{"compound": "LaRu2P2", "space_group": "I4/mmm", "system": "(101) surface, 3.8 Å film", "method": "vdW-DF-cx", "remark": "doubtful: it includes the strain energy of another functional's geometry", "surface energy [J/m²]": 2.04}